Compound, Space group, Case, Method, Remark, Result
single Mn adatom on free-standing pristine graphene under 6% biaxial tensile strain, -, -, HSE06+rVV10 on r2SCAN+rVV10 geometries, the same calculation in r2SCAN+rVV10 missed its lab check, "E_ads at the most favorable site, referenced to the isolated atom, positive for binding 0.54 eV; transition-state energy relative to the isolated atom, for passage through the sheet 2.90 eV"
single Pt adatom on free-standing pristine graphene under 4% biaxial tensile strain, -, -, r2SCAN+rVV10, this method missed its lab check, "E_ads at the most favorable site, referenced to the isolated atom, positive for binding 2.07 eV; transition-state energy relative to the isolated atom, for passage through the sheet 4.45 eV; energy at the most stable site relative to bulk Pt 4.04 eV; ΔETS for passing through the sheet (ref. bulk Pt) 10.56 eV"
one Cu atom on free-standing monolayer 1H-MoS2 with two neighbouring S vacancies in the upper face, -, -, rev-vdW-DF2 on r2SCAN+rVV10 geometries, the same calculation in r2SCAN+rVV10 missed its lab check, "E_ads at the most favorable site, referenced to the isolated atom, positive for binding 2.94 eV; transition-state energy relative to the isolated atom, for passage through the sheet 0.86 eV; energy at the most stable site relative to an adatom on the pristine sheet -1.59 eV; saddle-point energy for permeation through the sheet, relative to an adatom on the pristine sheet 2.22 eV"
"single Co atom on free-standing graphene with a V4 pore formed by removing a C atom together with its three nearest neighbours, 6 rim atoms each capped by one H", -, -, rev-vdW-DF2 on r2SCAN+rVV10 geometries, the same calculation in r2SCAN+rVV10 missed its lab check, "E_ads at the most favorable site, referenced to the isolated atom, positive for binding 2.41 eV; transition-state energy relative to the isolated atom, for passage through the sheet -1.69 eV; energy at the most stable site relative to an adatom on the pristine sheet -1.63 eV; saddle-point energy for permeation through the sheet, relative to an adatom on the pristine sheet -0.91 eV"
Sb single atom on defective free-standing 1H-WS₂ monolayer with a four-atom vacancy (1 W + 3 neighbouring S) cut from the upper side, -, -, HSE06+rVV10 on r2SCAN+rVV10 geometries, the same calculation in r2SCAN+rVV10 missed its lab check, "E_ads at the most favorable site, referenced to the isolated atom, positive for binding 2.91 eV; transition-state energy relative to the isolated atom, for passage through the sheet -1.46 eV; energy at the most stable site relative to an adatom on the pristine sheet -2.63 eV; saddle-point energy for permeation through the sheet, relative to an adatom on the pristine sheet -1.18 eV"
one Pt atom on free-standing monolayer 1H-MoTe2 with one Mo vacancy, -, -, rev-vdW-DF2 on r2SCAN+rVV10 geometries, the same calculation in r2SCAN+rVV10 missed its lab check, "E_ads at the most favorable site, referenced to the isolated atom, positive for binding 7.61 eV; energy at the most stable site relative to an adatom on the pristine sheet -4.09 eV"
"In single atom + V_S(top) + V_S(bottom), nearest pair, in free-standing 1T-PtS₂ monolayer", -, -, HSE06+rVV10 on r2SCAN+rVV10 geometries, the same calculation in r2SCAN+rVV10 missed its lab check; the empty opening is metastable, "E_ads at the most favorable site, referenced to the isolated atom, positive for binding 3.31 eV; transition-state energy relative to the isolated atom, for passage through the sheet -1.93 eV; energy at the most stable site relative to an adatom on the pristine sheet -1.35 eV; saddle-point energy for permeation through the sheet, relative to an adatom on the pristine sheet 0.03 eV"
"single Mn atom on a freestanding hexagonal-phase SiO₂ bilayer, pristine", -, -, RPBE on r2SCAN+rVV10 geometries, the same calculation in r2SCAN+rVV10 missed its lab check, "E_ads at the most favorable site, referenced to the isolated atom, positive for binding -0.06 eV; transition-state energy relative to the isolated atom, for passage through the sheet 1.67 eV"
single Fe adatom on free-standing monolayer h-BN with a six-atom ring vacancy, -, -, HSE06+rVV10 on r2SCAN+rVV10 geometries, the same calculation in r2SCAN+rVV10 missed its lab check, "E_ads at the most favorable site, referenced to the isolated atom, positive for binding 4.72 eV; energy at the most stable site relative to an adatom on the pristine sheet -4.73 eV"
"Sn single atom on pristine InSe monolayer, free-standing", -, -, r2SCAN+rVV10, this method missed its lab check, "E_ads at the most favorable site, referenced to the isolated atom, positive for binding 1.23 eV; transition-state energy relative to the isolated atom, for passage through the sheet 0.28 eV; energy at the most stable site relative to bulk Sn 2.16 eV; ΔETS for passing through the sheet (ref. bulk Sn) 3.67 eV"
single In atom on freestanding pristine monolayer 1T-TiS₂, -, -, HSE06+rVV10 on r2SCAN+rVV10 geometries, the same calculation in r2SCAN+rVV10 missed its lab check, "E_ads at the most favorable site, referenced to the isolated atom, positive for binding 2.79 eV; transition-state energy relative to the isolated atom, for passage through the sheet 1.34 eV"
Al (aluminium), #225, "F_Al–F_Al pair (both F atoms off-center), 108-site supercell, 2.27 Å apart, on lattice sites 2.82 Å apart, sharing no host neighbours, each F beside 2 Al", r2SCAN, "this method missed its lab check on indium's pairs in Cu and Ag; may include binding to the vacancy beside F; the interaction reaches far, so further shells and periodic images may matter", Eb (positive if bound) 1.115 eV